RPBE//r²SCAN+rVV10 predicts that butanoic acid adsorbed on bare (110) face of tungsten (lateral cell area: 1.13 nm²) (remark: not checked against measurements; the adsorbed molecule has a nearly broken bond) has a molecular adsorption energy, E(surface + molecule) − E(surface) − E(molecule) of -0.45 eV.